Simulation summary

Formula & Symmetry & System & Method & Remark & Result & lab value \\
\hline
BeZn3S2Se2 & R3m & - & DFT-HSE06 & - & unit-cell parameter a 3.837 Å; unit cell dimension c 37.67 Å; mass density 4.431 g cm⁻³; mean nearest-neighbour (NN) spacing 2.293 Å; min. internuclear distance 2.084 Å & - \\
Ga$_2$InAs$_3$ & C222$_1$ & Cd at the Ga position (CdGa) (site 1 of 2), 1 in every 8 substituted & DFT-r2SCAN & - & unit-cell parameter a 5.852 Å; b 17.49 Å; unit cell dimension c 5.847 Å; ⟨d⟩ from the doped site to its 4 NNs 2.605 Å; lattice volume change on a per-atom basis 1.625 % & - \\
Sn$_2$Pb$_3$Se$_4$Te & Cm & - & DFT-r2SCAN & doubtful: the cell's symmetry or starting geometry may have kept it from a lower structure & unit-cell parameter a 7.557 Å; b 4.372 Å; unit cell dimension c 18.11 Å & - \\
CaO2 & C2/c & Y substituting for Ca, 5.56% Y & DFT-r2SCAN & - & unit-cell parameter a 7.144 Å; b 3.551 Å; unit cell dimension c 6.704 Å; ⟨d⟩ from the doped site to its 8 NNs 2.336 Å; lattice volume change on a per-atom basis 0.396 % & - \\
In$_2$BeGeN$_4$ & I$\bar{4}$2m & - & DFT-HSE06 & - & unit-cell parameter a 4.548 Å; unit cell dimension c 9.374 Å; mass density 6.291 g cm⁻³; mean nearest-neighbour (NN) spacing 1.924 Å; mean bond length at the Ge site for 4-fold coordination 1.891 Å & - \\
BaPt2P & I41/amd & - & DFT-r2SCAN & - & unit-cell parameter a 5.250 Å; unit cell dimension c 15.19 Å & - \\
BN & Fmm2 & - & r²SCAN+rVV10 & - & unit-cell parameter a 2.504 Å; b 6.532 Å; unit cell dimension c 4.329 Å; mass density 2.328 g cm⁻³; mean nearest-neighbour (NN) spacing 1.444 Å; mean bond length at the N site for 3-fold coordination 1.444 Å & BN (cubic, F-43m): density 3.48 g/cm³ (theoretical full density) \\
Sn$_2$Ag$_2$Ba & I4/mmm & La at the Ba position (LaBa), 1 in every 5 substituted & DFT-r2SCAN & - & unit-cell parameter a 4.796 Å; unit cell dimension c 11.55 Å; ⟨d⟩ from the doped site to its 16 NNs 3.696 Å; lattice volume change on a per-atom basis -1.854 % & - \\
SnZnTaMg & P$\bar{1}$ & - & DFT-PBEsol & - & unit-cell parameter a 4.019 Å; b 4.210 Å; unit cell dimension c 4.204 Å; mass density 9.087 g cm⁻³; mean nearest-neighbour (NN) spacing 2.907 Å; mean bond length at the Ta site for 12-fold coordination 2.931 Å & - \\
CoIr$_3$ & Imm2 & - & DFT-PBEsol & - & unit-cell parameter a 2.692 Å; b 8.556 Å; unit cell dimension c 4.638 Å & - \\
ZrMnLi$_2$Se$_4$ & P2/m & - & DFT-r2SCAN & not the ground state & unit-cell parameter a 6.682 Å; b 3.851 Å; unit cell dimension c 6.762 Å & - \\
RbCl$_2$F & P4/mmm & - & DFT-HSE06 & - & unit-cell parameter a 3.987 Å; unit cell dimension c 7.012 Å; mass density 2.613 g cm⁻³; mean nearest-neighbour (NN) spacing 2.337 Å; mean bond length at the Rb site for 4-fold coordination 2.819 Å & - \\
Ti4Ta4W3 & C2/m & - & DFT-r2SCAN & - & unit-cell parameter a 29.11 Å; b 4.545 Å; unit cell dimension c 2.829 Å; mass density 13.06 g cm⁻³; mean nearest-neighbour (NN) spacing 2.733 Å; conventional-cell β 95.21 deg & - \\
Co$_5$MoTa$_2$ & Pmmm & - & DFT-r2SCAN & - & unit-cell parameter a 3.630 Å; b 3.637 Å; unit cell dimension c 7.574 Å; mass density 12.49 g cm⁻³; mean nearest-neighbour (NN) spacing 2.550 Å; mean bond length at the Mo site for 12-fold coordination 2.659 Å & - \\
Sn$_4$MoS$_{10}$ & C2/m & - & r²SCAN+rVV10 & - & unit-cell parameter a 6.321 Å; b 18.30 Å; unit cell dimension c 5.820 Å; mass density 4.397 g cm⁻³; mean nearest-neighbour (NN) spacing 2.519 Å; conventional-cell β 90.05 deg & - \\
Ga4Al3P7 & Imm2 & - & DFT-r2SCAN & - & unit-cell parameter a 3.865 Å; b 27.05 Å; unit cell dimension c 5.462 Å & - \\